Simulation summary

[MACE-MPA-0+D3(BJ) (machine-learned potential)] I₄KSb in C2/m: V/N = 43.1 A^3/atom
[WC] Cs2NiBr5 in P4/mmm (remark: doubtful: it includes the strain energy of another functional's geometry): formation energy per atom = -1.22 eV/atom
[GGA-PBEsol] AlCu₃Ru in I4mm: V/N = 12.2 A^3/atom
[r²SCAN] Pd2CuSn4 in R-3m: V/N = 20.8 A^3/atom
[GGA-PBEsol] cubic B₇BrMn₃O₁₃ boracite, collinear up-up-down state: magnetic moment = 0.21 μ_B/atom
[vdW-DF-C09] ZnNbF6 in Fm-3m (remark: doubtful: the average over energy may be far from the value at the Fermi level itself, and can even change the other way): density of states N(E) averaged over approximately EF ± 0.2 eV = 1.818 states/eV per atom
[r²SCAN] Pt2Si3 in P63/mmc: formation energy per atom = -0.54 eV/atom
[PET-MAD-S 1.6 (machine-learned potential)] AlBa₃SiSn₂ in Imm2, lattice parameters set to Ba₃GaAlSn₂ values: isotropic shear modulus μ (Hill approximation) = 20.50 GPa, polycrystalline Young's modulus (Hill) = 50.05 GPa, isotropic Poisson ratio (VRH) = 0.221, longitudinal wave velocity of the polycrystalline aggregate = 3.487 km/s, speed of sound (shear waves, polycrystal) = 2.088 km/s, θD from elastic constants = 209.2 K
[revPBE0] BaAuSeF in P4/nmm: theoretical min. direct gap = 2.040 eV
[HSE06] Cu₄HgMgSe₄Sn₂Te₄ in Amm2: theoretical E_gap = 0.38 eV
[r2SCAN+rVV10] Mn2Co3NiAu2N in Fmm2, -2.25% biaxial strain in the (001) plane, other dimensions held: magnetic moment = 1.38 μ_B/atom
[WC] AuPd₂Te₆ in P3̄1c (remark: doubtful: it includes the strain energy of another functional's geometry): formation energy per atom = -0.27 eV/atom
[PBEsol+SOC] FeAl5 in P-62m: magnetic moment = 0.00 μ_B/atom
[GGA-PBEsol] P₄PdSn₃ in Pmm2: density of states N(E) averaged over approximately EF ± 0.4 eV = 0.288 states/eV per atom, total-energy difference E − E(ordered I4̄2m) = 45.26 meV/atom
[HSE06] CdHg₂MgSe₄ in Pmm2: theoretical min. direct gap = 1.057 eV
[r2SCAN+rVV10] Mo5Ru3Ni2 in Cm, at 2.5 GPa: V/N = 13.8 A^3/atom
[r²SCAN] BaPbPCl in R3m: mass density = 5.205 g cm⁻³, average nearest-neighbor distance ⟨dNN⟩ = 2.986 Å, lattice parameter a = 4.379 Å, length of lattice vector c = 23.69 Å, mean distance d_avg of the 6 nearest atoms from the Pb site = 3.325 Å
[rev-vdW-DF2] Ni₂SSe₃ in C2/m, C2/m-ordered, unlike-pair fraction 29%: formation energy per atom = -0.33 eV/atom
[GGA-PBEsol] TlY₃ in Pm3̄m: density of states N(E) averaged over approximately EF ± 0.2 eV = 1.419 states/eV per atom, mean Fermi velocity ⟨vF⟩ = 2.423 10⁵ m/s
[PBEsol+SOC] NaLuTe2 in R-3m: theoretical min. direct gap = 1.829 eV
[r²SCAN] CdK₃P₂Rb in R3m: formation energy per atom = -0.46 eV/atom
[HSEsol] Au₈Cu₂Mn in C2/m, (100) biaxial strain, ε∥ = +1.5%, ε⊥ = 0: theoretical E_gap = 0.00 eV
[GGA-PBEsol] AgAsF₄ in P4/mmm (remark: without LO-TO splitting): top zone-centre optical mode = 399 cm-1
[r²SCAN] F₆ITl in R3̄m: V/N = 18.8 A^3/atom